At the RPBE ΔSCF on r²SCAN+rVV10 geometries level, a surface Ti atom (bonded to 5 N, and to N of the adsorbate; 0.1 Å below the adsorbate-free surface's top heavy atom; one of 2 alike) beside intact adsorbed SiH(NMe2)3 on bare TiN (100) substrate (surface concentration Γ = 0.86 nm⁻²) (remark: its lab check passed, but had no case like this; its calibration, in a metal, may not carry over) shows a BE(Ti 2p3/2) relative to the Fermi edge with single-line experimental calibration of 454.74 eV.